Calculated properties

At the r2SCAN level, MgSn2HgTe4 [P2/m] shows a ΔHf of -0.37 eV per atom.
At the LDA level, Cu3Co [Pm-3m] shows a density of states within about 0.4 eV of the Fermi energy of 1.315 states/eV per atom, an electron spin polarization in an energy window around EF of -66.98 % and a maximum spin magnetic moment on a single atom of 1.228 μB.